## Ba2InO4 (I4/mmm), (001) face, 19.8-Å-thick slab
BLYP results
near-Fermi-level density of states (DOS, window half-width ≈ 0.2 eV): 1.282 states/eV per atom

## HfTaSnS6 (P3m1), F substituting for S (site 3 of 6), 1 in 24
r²SCAN results
remark: doubtful: it includes the strain energy of another functional's geometry
substitution energy E_sub: -1.81 eV

## VPtGa (I4mm), (110) face, 9.8-Å-thick slab
HSE results
near-Fermi-level density of states (DOS, window half-width ≈ 0.2 eV): 0.477 states/eV per atom

## Mg4Pd5Cu (P4/mmm), (101) face, 12.3-Å-thick slab
HSE12 results
near-Fermi-level density of states (DOS, window half-width ≈ 0.2 eV): 0.227 states/eV per atom